Computed values

Formula	Space group	System	Theory	Quadrupole coupling eQVzz/h of ¹⁷O [MHz]	Net spin on the atom (in its Voronoi cell) [electrons]
alpha-aluminum oxide	#167	defect pair of a La-on-Al substitution and a La-on-Al substitution, charge +1, spin 1/2, about C1 symmetry, nucleus: O with 4 Al at 1.84 to 1.99 Å, 2.57 Å from the atom with the most spin	r2SCAN on HSE06 geometries	2.14	0.031